Simulation summary

crystal & case & functional & remark & result \\
\hline
unsupported (101) nanosheet comprising 5 cationic layers of t-HfO2 (P42/nmc) & indexed on a 3.6 × 3.6 × 5.2 Å cell, in-plane lattice relaxed, with areas as cut, bare & LDA on r²SCAN+rVV10 geometries & not checked against measurements & polymorph energy of the bulk from which the slab was cut, measured from the monoclinic (P21/c) bulk 114.6 meV per cation \\
Mo(111) surface reaction C6H6* + O* → c-CCHCHCHCHCH* + OH* & - & rev-vdW-DF2 & not checked against measurements & ΔE of reaction with adsorbates at infinite separation 0.69 eV \\